Computed values

α-quartz SiO2(0001) with 9.7 F per nm², recoil ejection of SiF2 from the surface, individual trajectory after a 17.83 eV surface-normal kick toward the vacuum on SiF$_2$ as a whole, linked to the slab by 2 Si–O bonds, its Si located 1.29 Å below the uppermost atom, 1.44 nm² cell at 0 K; r2SCAN molecular dynamics (remark: may be off, as the trajectory didn't conserve energy well); rise of the SiF2 (at 7.5 fs): 0.53 Å; rise of the SiF2 (at 16.46 fs): 1.07 Å; rise of the SiF2 (at 26.15 fs): 1.53 Å; rise of the SiF2 (at 42.21 fs): 2.03 Å; rise of the SiF2 (at 79.44 fs): 2.52 Å; rise of the SiF2 (at 157.06 fs): 3.01 Å